compound  symmetry  case  theory  remark  E_form [eV atom⁻¹]  experimental value
Cd2Hg2SeTe3  P3m1  2/2 superlattice  SevenNet-l3i5+D3(BJ) (machine-learned potential)  -  -0.26  -
V4C2SnGe  P-3m1  2 + 2 superlattice  DFT (PBEsol)  -  -0.51  -
BaGaBi  P3m1  -  SevenNet-0+D3(BJ) (machine-learned potential)  doubtful: it relaxed to a cell whose proportions differ from the given one's by over 8%  -0.63  -
USbTe  P4/nmm  -  HSE06 hybrid DFT  doubtful: it includes the strain energy of another functional's geometry  -1.11  -
Ta2Co3Ru  R-3m  -  DFT (PBEsol)  -  -0.21  -
SrMgO4  C2  -  HSE06 hybrid DFT  -  -1.72  -
Ti4MnCr  Cmmm  1/1 superlattice  PET-OMat-S (machine-learned potential)  -  -0.08  -
V2RuPt  Pmmm  4/4 superlattice  SCAN+rVV10  doubtful: it includes the strain energy of another functional's geometry  -0.49  -
SrCaAu2Bi2  P3m1  2/2 superlattice  HSE06 hybrid DFT  doubtful: it includes the strain energy of another functional's geometry  -0.77  -
Cd3Zn3S2Te4  Pm  -  DFT (PBEsol)  -  -0.43  -
PtAu5  P4/mmm  -  DFT-LDA  doubtful: it includes the strain energy of another functional's geometry  0.04  -
aluminum arsenide (AlAs)  P42/mnm  -  DFT-LDA  -  -0.42  AlAs (F-43m): formation enthalpy = -27.8 kcal/mol (298 K)
Zr2TeSe  P21/c  2/2 superlattice  LAK  doubtful: it includes the strain energy of another functional's geometry  -1.05  -
Hf3Pt2Ni  P21/m  -  DFT (PBEsol)  -  -0.90  -
TaNbN2  Pbcm  2/2 superlattice  r2SCAN-L  doubtful: it includes the strain energy of another functional's geometry  -1.24  -
Ta3W3Au2  R32  1/1 superlattice  PET-OMAD-S (machine-learned potential)  -  0.10  -